DFT results

r²SCAN predicts that Ca3O6S (Cmc21, #36) has an average Bader charge of Ca of 1.57 e, an average Bader charge of S of 4.06 e and an average Bader charge of O of -1.46 e. r²SCAN gives Ti5NbIn6 (Immm) an average Bader charge of Ti of 0.89 e, an average Bader charge of Nb of 0.19 e and an average Bader charge of In of -0.77 e. r2SCAN+rVV10 predicts that C14H8Br2O2 (P21212, #18) has an average Bader charge of C of 0.12 e, an average Bader charge of H of 0.10 e, an average Bader charge of O of -1.16 e and an average Bader charge of Br of -0.08 e. r²SCAN gives Sc2Pd2In (P4/mbm) an average Bader charge of Sc of 1.60 e, an average Bader charge of Pd of -1.41 e and an average Bader charge of In of -0.38 e. r²SCAN gives strontium niobium nitride (Sr5NbN5) (Pbcm, #57) an average Bader charge of Sr of 1.42 e, an average Bader charge of Nb of 2.15 e and an average Bader charge of N of -1.85 e. r²SCAN gives intermetallic La5Y2In (Fmm2, #42) an average Bader charge of La of 0.17 e, an average Bader charge of Y of 0.49 e and an average Bader charge of In of -1.81 e. r²SCAN predicts that intermetallic MgPtCuZn (I-4m2, #119) has an average Bader charge of Mg of 1.61 e, an average Bader charge of Pt of -1.59 e, an average Bader charge of Cu of -0.18 e and an average Bader charge of Zn of 0.16 e. r²SCAN gives intermetallic Ti3NbMo (C2/m, #12) an average Bader charge of Ti of 0.62 e, an average Bader charge of Nb of -0.38 e and an average Bader charge of Mo of -1.47 e.